First-principles data

| compound | system | functional | formed Si-Si bond length in the final state (FS) [Å] | formed Cl-Si bond length in the final state (FS) [Å] |
|---|---|---|---|---|
| H-terminated Si(110) except at the reaction site | reaction SiH3Cl(g) → SiH3* + Cl* (dissociative adsorption) at two top atoms that face each other across a trough (bare Si and bare Si), A = 1.25 nm² per surface cell | r²SCAN+rVV10 | 2.36 | 2.09 |